compound  system  functional  remark  result
R-3c Al2O3(01-12) on P42/mnm MgTa2O6(101)  -  r2SCAN+rVV10  -  W_sep 1.65 J/m2; shortest film–substrate distance 1.77 angstrom; interface dipole Δ -1.30 eV
rhombohedral KBiS2(11-20)/orthorhombic Ag2SiO3(001) junction  -  r2SCAN+rVV10 with HSE06 band edges  -  VBM of KBiS2 relative to Ag2SiO3 -0.22 eV
P4/mbm Ta3B2(111) on C2/m HgCdO2(11-1)  -  r2SCAN+rVV10 with HSE06 band edges  this method failed a lab check: a barrier's change between two metals on one substrate  electron injection barrier -0.15 eV; hole injection barrier 2.00 eV
interface between Pt and CdS(000-1)  -  DFT-r2SCAN  -  interface energy 0.86 J/m2
orthorhombic MgTi2O5(001)/cubic BN(110) junction  -  r2SCAN+rVV10 with HSE06 band edges  -  VBM of MgTi2O5 relative to BN -1.93 eV; CBM of MgTi2O5 relative to BN -3.28 eV
S substituting for Si at the TiN(001)/Si(001) interface  1.35×10¹⁴/cm²  DFT-HSE06  a lone dopant may differ; an idealized interface; the same calculation in r2SCAN failed its lab check  energy on the substitutional site in the interior of Si relative to the main interface site 3.41 eV; solute energy relative to the main interface site (Si site, third atomic layer on the Si side) 1.95 eV; total energy with the impurity replacing Si in the first atomic layer of Si minus that with it at the main interface site 0.00 eV
orthorhombic CdP2(100)/cubic Cu3TaTe4(100) junction  -  r2SCAN+rVV10 with HSE06 band edges  -  VBM of CdP2 relative to Cu3TaTe4 0.11 eV; CBM of CdP2 relative to Cu3TaTe4 0.59 eV
cubic InP(100)/tetragonal Cu2CdGeSe4(001) junction  -  r2SCAN+rVV10 with HSE06 band edges  -  VBM of InP relative to Cu2CdGeSe4 0.59 eV; CBM of InP relative to Cu2CdGeSe4 1.14 eV
CuAu(101) on YB6(111) (calcium hexaboride structure)  -  r2SCAN+rVV10  -  W_sep 2.00 J/m2; work of adhesion (lesser of the work of separation and twice the metal surface energy) 2.00 J/m2; angle of contact 65 deg; metal–substrate distance 1.65 angstrom
Cu(001) on top of scheelite-structured CaMoO4(001)  -  r2SCAN+rVV10  this method failed a lab check: a work of adhesion's change between two substrates  W_sep 0.65 J/m2; work of adhesion (lesser of the work of separation and twice the metal surface energy) 0.65 J/m2; angle of contact 133 deg
Al3Sc(111) on BeO(10−10) (wurtzite structure)  -  r2SCAN+rVV10 with HSE06 band edges  -  electron injection barrier 4.70 eV
largely disordered Al3Pb/HfO2  -  DFT-r2SCAN  a learned potential made the glass  Φm,vac (separated metal slab) 4.097 eV; ideal work of separation with unrelaxed surfaces 1.510 J/m2
I4/mmm Ba2HfS4(001) on P41212 SiO2(001)  -  r2SCAN+rVV10  -  shortest film–substrate distance 2.12 angstrom; interface dipole Δ -3.31 eV
amorphous SiO2/largely crystalline HfO2 with an oxide layer of 75% Zr and 25% Pr  -  r2SCAN with HSE06's opening  a learned potential made the glass; 4f levels left out  computed slab bandgap 5.058 eV
Ti(0001) on top of HfO2(210) (polar orthorhombic hafnia type)  -  r2SCAN+rVV10  -  metal–substrate distance 1.34 angstrom
Ga substituting for Si at the CoSi2(110)/Si(110) interface  1.59×10¹⁴/cm²  DFT-r2SCAN  an idealized interface; this method failed its lab check  electron Schottky barrier height 0.44 eV; SBH for holes 0.34 eV